InGaZnO$_{4}$ in a low-density amorphous state at 5.24 g/cm³, O atom (neighbours Ga at 1.83 Å (which has 4 O), In at 2.08 Å (5 O), Zn at 2.18 Å (4 O), In at 2.36 Å (6 O)), defect-free, quenched sample 3, 1 eV broadening, energy scale calibrated to ZnO's measured peak by r²SCAN with half a core hole (remark: such values missed their lab check; a learned potential made the glass) => onset energy of the oxygen K-edge NEXAFS spectrum at the 0.25 Mb level 531.83 eV, centre of gravity of the oxygen K-edge X-ray absorption spectrum over 528–548 eV 538.89 eV, O K-edge NEXAFS peak position (1st of 3) 534.8 eV, photon energy of O K-edge absorption peak 2 of 3 538.6 eV, photon energy at the 3rd of 3 O K-edge absorption maxima 544.3 eV